Computed values

gaseous MnCp(CO)2(NH3)⁺ (doublet, cation of: amminedicarbonyl(cyclopentadienyl)manganese) was studied in r²SCAN-D4//ωB97X-D3(BJ), where its electronic spin-state splitting E(S=5/2) − E(S=1/2) equals 1.53 eV.